optB88-vdW gives a Ti5WGe2Si2(0 1 0) slab (Cmmm, No. 65) (film 6.5 angstroms in thickness) (remark: doubtful: it includes the strain energy of another functional's geometry) an E_surf of 1.39 J m⁻². PBEsol gives the (1 1 0) surface of rubidium iodate (RbIO3) (Pmn21, No. 31) (film 10.9 angstroms in thickness) an E_surf of 0.27 J m⁻².